Q: What does r2SCAN give for Au2 Pd1 Zr1 in Pmmn, no. 59?
A: The interband ε2 at 0.5 eV is 58, the interband ε2 at 0.75 eV is 28, the interband ε2 at 1 eV is 22, the interband ε2 at 1.25 eV is 23, the interband ε2 at 1.5 eV is 17 and the interband ε2 at 2 eV is 13.

Q: What does HSE06 give for Cl6 Cs1 U1 V1 in P312, no. 149?
A: The computed band gap Eg is 3.1 eV.

Q: What does r2SCAN give for Mg2 N4 Sr1 W1 in Pmn2_1, no. 31?
A: The Bader partial charge averaged over Sr sites is 1.51 e, the Bader partial charge averaged over Mg sites is 1.70 e, the Bader partial charge averaged over W sites is 2.43 e and the Bader partial charge averaged over N sites is -1.83 e.

Q: What does r2SCAN give for Ag3 Ni1 Y4 in P4/mmm, no. 123?
A: The optical dielectric constant (real part, 633 nm) is -3.3 and the ε2 at 633 nm is 7.5.

Task: estimate the r²SCAN+U+rVV10 result for Cr2 F10 Xe1 in P-1, no. 2.
Answer: hole effective mass at 14 degrees from the crystallographic a direction 34 mₑ

Q: What does r2SCAN give for gallium orthovanadate in Pnc2, no. 30?
A: The energy offset between the first and second valence bands is 0.02 eV.

Task: estimate the r2SCAN result for Nb2VSb in P42/mmc.
Answer: magnetization M 0.0 μ_B/atom

Task: estimate the HSE06 result for Ba1 Cu2 Sn1 in P6_3/mmc, no. 194.
Answer: computed band gap Eg 0.0 eV

Task: estimate the r²SCAN+U result for Al2 Ca7 Mn6 O20 Sr1 in P1, no. 1.
Answer: V/N 12 A^3/atom

Task: estimate the r²SCAN+rVV10 result for Ge2 In1 Sb1 Te5 in P3m1, no. 156.
Answer: mean imaginary part of the interband dielectric function from 800 to 2500 nm 28

Q: What does r²SCAN+U give for O6 Pu1 Rb3 Sr2 in C2/m, no. 12?
A: The formation energy relative to the convex hull is 0.0 meV per atom and the ρ_calc is 5.74 g/cc.

Q: What does r2SCAN give for Hf2ZrNi2Pd2P4 in Pm?
A: The density of states at the Fermi level with spin-orbit coupling is 0.17 per eV per atom.

Q: What does r²SCAN+U give for K2NaNpO4 in P2/m?
A: The average Bader volume of K is 18.9 Å^3, the average Bader volume of Na is 8.4 Å^3, the average Bader volume of Np is 15.8 Å^3 and the average Bader volume of O is 16.5 Å^3.

Task: estimate the r²SCAN+rVV10 result for C32H28Cu2N4O12 in P-1, no. 2.
Answer: magnetization 0.032 T

Q: What does r2SCAN give for Ca1 Cu2 Si4 Y1 in Amm2, no. 38?
A: The main component Vzz of the EFG tensor at Ca is 1.03 ×10²¹ V/m², the ηQ(Ca) is 0.92, the Ca quadrupolar coupling constant CQ (absolute value) is 1.01 MHz, the max. NQR freq. (Ca) is 0.198 MHz, the main component Vzz of the EFG tensor at Y is -3.15 ×10²¹ V/m² and the ηQ(Y) is 0.95.

Q: What does r2SCAN give for Ti9ZnGa2 in P4/mmm?
A: The d ln M/d ln V is 4.09 and the K is 111 GPa.

Q: What does r²SCAN+U+rVV10 give for Br4 Pb1 V1 in C2/m, no. 12?
A: The magnetization M is 0.5 μ_B/atom.

Q: What does r²SCAN+U+rVV10 give for Cl6 Cu1 Na1 Pu1 in P-31c, no. 163?
A: The average Bader volume of Na is 9.2 Å^3, the average Bader volume of Cu is 12.1 Å^3, the average Bader volume of Pu is 18.1 Å^3 and the average Bader volume of Cl is 30.4 Å^3.

Task: estimate the r2SCAN result for cobalt sesquiselenide in P-31c, no. 163.
Answer: distance between the nearest cobalt and selenium atoms 2.37 Å

Task: estimate the r2SCAN result for Co4 Sn12 Y1 in Im-3, no. 204.
Answer: main component Vzz of the EFG tensor at Sn -21.4 ×10²¹ V/m² and ηQ(Sn) 0.32

Task: estimate the r²SCAN shifted to the HSE06 gap result for BaNpTcO6 in P312.
Answer: n∞ 2.20, high-frequency dielectric constant 4.85, refractive index at 589 nm 2.41, Δn(λ → ∞) 0.337, optical anisotropy Δn (589 nm) 0.525 and threshold energy for direct absorption of 1 per micrometer 2.42 eV

Task: estimate the r2SCAN result for Cl1 P3 Zn2 in C2/c, no. 15.
Answer: electron density-of-states effective mass 0.75 mₑ, NC (300 K) 1.6e+19 per cm³, energy difference between the first and second conduction bands 0.81 eV, hole mass 0.61 mₑ, density-of-states mass md* for holes 0.94 mₑ and effective DOS Nv (T = 300 K) 2.3e+19 per cm³

Task: estimate the r2SCAN result for Co2 Ni9 Zn1 in P4/mmm, no. 123.
Answer: V/N 11 A^3/atom

Task: estimate the r²SCAN+rVV10 result for Ba1 Ca1 S2 in P4/nmm, no. 129.
Answer: valence-band hole effective mass within the ab plane 0.77 mₑ and hole effective mass along the c axis 3.0 mₑ

Q: What does r2SCAN give for Ni1 Pt1 Sr6 in P-31c, no. 163?
A: The distance between the nearest strontium and nickel atoms is 2.99 Å and the distance between the nearest strontium and platinum atoms is 3.01 Å.

Q: What does r²SCAN+rVV10 give for Al1 B12 H12 in P-1, no. 2?
A: The electron density-of-states effective mass is 5.4 mₑ, the NC (300 K) is 3.2e+20 per cm³, the energy separation to the next conduction band of the same spin is 0.00 eV, the hole mass is 9.1 mₑ, the density-of-states mass md* for holes is 7.7 mₑ and the effective DOS Nv (T = 300 K) is 5.3e+20 per cm³.

Task: estimate the HSE06 result for LiTiCoSi in F-43m.
Answer: computed minimum direct band gap 2.42 eV and computed SOC-corrected band gap 1.96 eV

Q: What does r²SCAN+rVV10 give for Pb2Cu2Br7 in C2/m?
A: The magnetization M is 0.0 μ_B/atom.

Q: What does r²SCAN+rVV10 give for Ba2 Mn1 S5 Sc1 in Cmc2_1, no. 36?
A: The Bader partial charge averaged over Ba sites is 1.48 e, the Bader partial charge averaged over Mn sites is 1.22 e, the Bader partial charge averaged over Sc sites is 1.86 e and the Bader partial charge averaged over S sites is -1.21 e.

Q: What does r²SCAN+rVV10 give for Cu(IO3)2 in P21/m?
A: The me* at 13° from the ab-plane normal is 1.7 mₑ, the me* along b is 4.6 mₑ and the electron effective mass at 13° from the a axis is 10 mₑ.

Q: What does r2SCAN give for Ag2 Cl4 H1 Na1 in Fmm2, no. 42?
A: The distance between the nearest hydrogen and chlorine atoms is 1.56 Å, the distance between the nearest silver and chlorine atoms is 2.72 Å and the distance between the nearest sodium and chlorine atoms is 2.73 Å.

Task: estimate the r2SCAN result for Ni2IrSi in Fmmm.
Answer: plasma energy 2.86 eV, RMS Fermi velocity 2.59 ×10⁵ m/s, ρ0λ product 17.5 ×10⁻¹⁶ Ω m², plasma frequency along the direction where it is lowest 2.62 eV, largest intraband plasma frequency 2.98 eV and ρλ along the most favorable axis 16.8 ×10⁻¹⁶ Ω m²